Simulation summary

| Formula | Space group | Case | Method | Remark | Result |
|---|---|---|---|---|---|
| Rh5Co | P-3m1 | (10-10) surface, 9.2 Å film | AM05 | - | magnetic moment 0.35 μB per atom |
| Pt3Al | I4/mcm | W substituting for Pt (site 1 of 2), 1 in 24 | PET-OMAD-S (machine-learned potential) | doubtful | substitution energy 1.11 eV |